Simulation summary

## 4H-silicon carbide, beryllium-oxygen pair (Be_Si–O_i), 4H structure, net charge 0, Cs-symmetric geometry
HSE06 at r2SCAN's lattice results
d(Be–O) at the defect (96-atom host supercell, 1 k-point): 1.496 angstrom